* cyclo[C(CCH3)CCHCHCH]* → cyclo[C(CCH2)CCHCHCH]* + H* on the Si-terminated (111) surface of NiSi2: rev-vdW-DF2 (remark: this method missed its lab check) intrinsic activation energy of the surface step, from the adsorbed reactant 1.18 eV
* amorphous multicomponent oxide with In, Ga and Zn cations in a mole ratio of 2:2:1, In atom (neighbours O at 2.11, 2.12, 2.17, 2.34 and 2.39 Å; H at 1.89 Å; nearest metal Zn at 2.94 Å; 1.89 Å from the defect) at interstitial H (charge -1; as H on metal; nearest metals In at 1.9 Å, In at 2.0 Å, In at 2.2 Å, Zn at 2.9 Å and Ga at 3.2 Å): HSE06 ΔSCF on r2SCAN geometries (remark: not checked against measurements; a learned potential made the glass; usually not the lowest form at this charge; without the cell's charged background, about 0.2 eV higher per unit of positive charge) In 3d XPS binding energy shift vs. the mean over In atoms in the defect-free film -0.14 eV
* anatase TiO2(101), initially without adsorbates, modified by swapping 2.6 O per square nanometre for 2 Br apiece, removal of one surface atom as TiBr4(g), 1.16 nm^2 surface supercell: r2SCAN+rVV10 (remark: not checked against measurements; an upper bound) energy cost of removal at the easiest site found, with any ligands abstracted from the surface 6.21 eV
* amorphous gallium zinc oxide with an atomic Ga:Zn ratio of 1:5, O atom (neighbours Ga at 1.87 Å (which has 4 O), Zn at 1.95 Å (4 O), Zn at 1.97 Å (3 O); 2.95 Å from the defect) at an O vacancy (charge +1; the missing O was bonded to 1 Ga and 2 Zn; nearest metals Zn at 1.5 Å, Zn at 1.8 Å, Ga at 2.9 Å, Zn at 3.0 Å and Zn at 3.5 Å): HSE06 on r2SCAN geometries (remark: not checked against measurements; a learned potential made the glass; it may ionize in a larger cell; this form is never the stable one in HSE06) isotropic hyperfine interaction constant of the ¹⁷O nucleus -165 MHz, smallest-magnitude principal value of the ¹⁷O hyperfine tensor -155 MHz, ¹⁷O HFC tensor principal value of intermediate magnitude -156 MHz, ¹⁷O hyperfine coupling Azz (largest-magnitude principal value) -185 MHz
* gaseous TiHCl⁻, quartet, anion of: chlorohydridotitanium: ωB97X-D3(BJ) (remark: a ground state's spin is unsure) Ti-H internuclear distance 1.884 Å, Ti-Cl internuclear distance 2.398 Å, bond angle ∠(Cl–Ti–H) 147 °
* gas-phase dissociative ionization e⁻ + Si(O)MeCl → SiOCl + CH3⁺ + 2 e⁻: r2SCAN-D4//ωB97X-D3(BJ) (remark: not checked against measurements) thermochemical reaction threshold ΔE(0 K) 13.52 eV
* reaction Ru(CH2CHCH2)2(cod)* + O* → Ru(cyclo[CCH2CH2CHCHCH2CH2CH])(CH2CHCH2)2* + OH* on Ru(0001), cod: 1,5-cyclooctadiene: r2SCAN+rVV10//rev-vdW-DF2 (remark: the same calculation in rev-vdW-DF2 missed its lab check) Ea relative to separately adsorbed reactants 1.45 eV
* N vacancy near the interface of Si3N4 on the polar faces of GaN, 1.4 Å into the GaN from interface 1, the Ga face, (0001), of GaN against Si3N4, total charge +1, reaction: the N vacancy + H2 → 2 H on its cations: HISS + transition-state theory with a kT/h prefactor (remark: one path at one site in one model; not checked against measurements) log10 of the backward rate constant in s⁻¹, including ZPE correction, at 125 °C -15.3, log10 of the backward rate constant in s⁻¹, including ZPE correction, at 400 °C -3.5
* Rh(CH3C(O)CHC(CH2)O)(acac)2 adsorbed on Rh(111) precovered with 23.5 B per nm², 1.57 nm² cell, acac: acetylacetonate: rev-vdW-DF2 (remark: the surface itself rearranges; the layer rearranges into a higher form than its reference, and a lower one may exist; the layer has a lower arrangement that the search missed; the search may have missed a lower arrangement of the layer) shortest interfacial Rh–B bond, adsorbate Rh to surface B 2.10 Å, shortest interfacial C–B bond, adsorbate C to surface B 1.59 Å, shortest interfacial O–B bond, adsorbate O to surface B 1.37 Å, maximum C-C bond length within the adsorbate 1.56 Å, length of the longest Rh-O bond within the adsorbed species 2.23 Å, length of the longest C-O bond within the adsorbed species 1.46 Å
* aqueous [Co(HO2)(H2O)5]⁺, octahedral, quartet, ligand bound by 1 O, protonated at O; ligand, in any protonation state: peroxide: B3LYP-D4/C-PCM with no outer waters length of the O–H bond to the most positive H atom 0.971 Å, zero point energy EZP 364.1 kJ/mol, Co coordination number 6
* gas-phase dissociation AlH3(py) → AlH2(py) + H, py: pyridine: CCSD(T)//ωB97X-D3(BJ) (remark: not checked against measurements) bond dissociation energy at 0 K 3.42 eV
* CH3CH2CH adsorbed on the Si-terminated C54 TiSi2(111) surface: optB88-vdW//rev-vdW-DF2 (remark: the same calculation in rev-vdW-DF2 missed its lab check) reaction energy of formation from gaseous CH4 and gaseous H2 2.02 eV
* silanol-terminated SiO2 (α-cristobalite, (101) face) with 4.9 single ≡Si–OH sites per nm², surface O atom (bonded to Si, and to Nb of the adsorbate; 0.1 Å below the adsorbate-free surface's top heavy atom) beside reacted Nb(NtBu)(NEt2)3 (turned into C16H41N4Nb (with H2 from the slab, on O)), surface coverage 0.61 nm⁻²: r2SCAN+rVV10 (remark: other products may be lower) d(O–Si) 1.61 Å, O(surface)-Nb(adsorbate) bond distance 2.01 Å
* Si(111) with every top Si atom bearing a single H, etch step (*Si)SiH2F + HCl(g) → *SiH + SiH2ClF(g) (HCl breaking the last Si-Si back bond), 1.15 nm^2 surface supercell: r2SCAN+rVV10 ZPVE correction to the activation barrier from the adsorbed state -0.05 eV, ΔZPE of the transition state relative to the separated reactants 0.00 eV, ZPVE correction to the adsorption energy before reaction 0.04 eV, ΔE_ZPE for the reaction, from isolated reactants to isolated products 0.06 eV
* gaseous NiF3, name: nickel trifluoride: r2SCAN-D4//ωB97X-D3(BJ) ΔE_elec (doublet − quartet) 0.39 eV
* Σ7 (321)[-111] symmetric tilt grain boundary in fcc Au: PBEsol + spin-orbit coupling + Landauer transport (remark: the same calculation in r2SCAN missed its lab check) RA 0.323 fΩ m², mean probability of electron backscattering at the interface 22.1 %, area-normalised Landauer conductance, G/A 0.6831 ×10¹⁵ S/m²
* Al6Re (space group No. 63), interstitial nitrogen: r2SCAN + defect scattering theory (remark: not checked against measurements; only the initial slope, as a whole at.% may add far less) isotropic average of the dilute-limit defect resistivity per at.% 45.3 μΩ cm per at.%, a-axis residual resistivity per atomic percent in the dilute limit 67.1 μΩ cm per at.%, b-axis residual resistivity per atomic percent in the dilute limit 35.3 μΩ cm per at.%, dilute-limit defect resistivity per at.% for current along c 33.4 μΩ cm per at.%
* beta-Si3N4 (space group P63/m), C on N's site next to C on Si's site, charge +2, spin 1/2, on the N site with 3 Si at a mean 1.73 Å, about Cs symmetry: PBEsol on HSE06 geometries sum of C atomic spin populations 0.70 electrons, sum of N atomic spin populations 0.23 electrons, sum of Si atomic spin populations 0.07 electrons
* Mo(cyclo-C(CHCH3)CHCHCHCH)* → Mo* + cyclo-C(CHCH3)CHCHCHCH* on Mo(110): RPBE//rev-vdW-DF2 (remark: this method puts whole depositions too far uphill) surface reaction energy ΔE, each adsorbate in its own cell -0.20 eV
* amorphous In-Ga-Zn oxide (In:Ga:Zn = 1:2:1), O atom (bonded to 1 In and 2 Ga at 1.84 to 2.08 Å), defect-free, quenched sample 3: HSE06 on r2SCAN geometries (remark: such values missed their lab check; a learned potential made the glass) ¹⁷O C_Q 6.83 MHz
* gaseous HfH4, name: hafnium tetrahydride: ωB97M-V//ωB97X-D3(BJ) (remark: not checked against measurements) vertical ionization potential 11.00 eV, IP_ad (cation rearranges during geometry optimization) 8.96 eV, vertical electron affinity 0.31 eV, adiabatic electron affinity (AEA) 0.50 eV, anion vertical electron detachment energy (VEDE) 0.90 eV
* vanadium aluminum carbide (space group No. 194), diffusion of interstitial hydrogen, along [001], the slowest diffusion direction, tunneling neglected: r2SCAN + harmonic transition-state theory (remark: not checked against measurements) base-10 logarithm of the diffusivity D (m²/s) at 100 °C -35.8, base-10 logarithm of the diffusivity D (m²/s) at 400 °C -22.0, base-10 logarithm of the diffusivity D (m²/s) at 800 °C -15.7, diffusion activation energy Q (from the slope of the Arrhenius plot at 400 °C) 2.28 eV, log₁₀[D₀/(m² s⁻¹)] at 400 °C -5.0
* ruthenium aluminide (space group No. 221), vacancy-mediated migration of lithium, on the Al sublattice, in a pair with one Al vacancy: RPBE on r2SCAN geometries (remark: the same calculation in r2SCAN missed its lab check; a structure wasn't relaxed in its final electronic state; an upper bound; the vacancy wasn't relaxed in its final electronic state) activation energy of diffusion at a fixed vacancy concentration 2.74 eV
* reaction ZrOBr2(g) + e⁻ → ZrOBr⁻(g) + Br(g): CCSD(T)//ωB97X-D3(BJ) (remark: not checked against measurements) thermochemical reaction threshold ΔE(0 K) 2.68 eV
* bixbyite In2O3 (space group Ia-3), Ga on In's site, on the In site with 6 O neighbours at a mean 2.18 Å, net spin 1 μB at charge +1 and 0 μB at charge 0: HISS (remark: the host also self-traps holes; such values missed their lab check) vertical hole photoionization energy of the defect in charge state +1 2.21 eV
* Si44N62H26 model of a-SiN:H with 20% hydrogen content, reaction Si-N + HF → Si-F + H-N of one molecule with one Si-N bond, one site selected for a low-lying product, d(Si–N) = 1.86 Å, ∠Si–N–Si = 120° and 128° involving this bond, attacked Si with 4 N neighbors, leaving N with 3 Si: PBE0-D3(BJ) on r2SCAN+rVV10 geometries (remark: barely checked against measurements; the glass is a bond-switching model; probably about 0.2 eV too low, to judge by coupled cluster on molecules) energy of the transition state with respect to the separated reactants (free molecule and glass) 0.87 eV, activation energy relative to the molecule's lowest-energy state next to the bond 0.71 eV
* ZrVP (space group No. 62), after r2SCAN structural relaxation, unit cell with b < a < c: LAK + Boltzmann transport with a constant mean free path (remark: not checked against measurements) three-axis average of the transverse orbital MR at a field-mean free path product of 100 T nm 3.6 %, three-axis average of the transverse orbital MR at a field-mean free path product of 1000 T nm 100 %, longitudinal orbital magnetoresistance Δρ/ρ at Bℓ = 100 T nm, averaged over three axes 1.5 %, longitudinal orbital magnetoresistance Δρ/ρ at Bℓ = 1000 T nm, averaged over three axes 30 %
* gas-phase reaction Pt(acac)2 → Pt(acac)(CH3) + CH3C(O)CHCO, acac: acetylacetonate: PBE0-D3(BJ) (remark: not checked against measurements) enthalpy change for the reaction at 298 K 311.7 kJ/mol, ΔS_reaction (T = 298 K, P = 1 bar) 241 J/(mol K)
* a-Al2O3 with an OH site density of 7.2 sites/nm², reaction O-H* + WCl5 → O-WCl4* + HCl at a full inhibitor layer of acetic acid (bound by AcOH + OH* → C2H3O2* + H2O; 5.4 per nm²), less one molecule per cell,, simulation cell cross-section 1.11 nm²: HSE06-D3(BJ)//r2SCAN+rVV10 (remark: not checked against measurements; one patch of a glass that a learned potential made; the reference layer relaxed to a lower form; the slab has a lower form) overall energy change of reaction from isolated reactants to isolated products -0.40 eV
* pentatitanium trisilicide (space group No. 193), Al impurity, element-rich limits at μi = μi(pure element) or where a vacancy formation energy reaches zero, other compounds neglected: RPBE on r2SCAN geometries (remark: the same calculation in r2SCAN missed its lab check) activation energy for Ti-vacancy-mediated diffusion at equilibrium under Ti-rich conditions, referenced to the most stable site 6.83 eV, equilibrium activation energy Q for diffusion via Ti vacancies in the Si-rich limit, measured from its lowest-energy site 3.76 eV
* interstitially incorporated N2 molecule in amorphous InGaZnO4 prepared by melt quenching at 270 K/ps, cavity-adjacent position occupied in the 0 charge state by molecular N2, with a 2.62 Å In–N bond and the second N uncoordinated by metal, εF at the CBM, chemical potential taken from N2 gas: HSE06 hybrid DFT (remark: a learned potential made the glass; not checked against measurements; without dispersion; one site in one model) energy of formation for charge state 0 0.67 eV
* gaseous SiH2(NHtBu)2, name: bis(tert-butylamino)silane (BTBAS): ωB97X-D3(BJ) centre-to-ligand Si–H distance 1.487 Å, centre-to-ligand Si–N distance 1.720 Å, H–Si–H valence angle 110 °, smallest angle subtended at silicon by its hydrogen and nitrogen neighbours 102 °, maximum H-Si-N angle 113 °, N–Si–N valence angle 117 °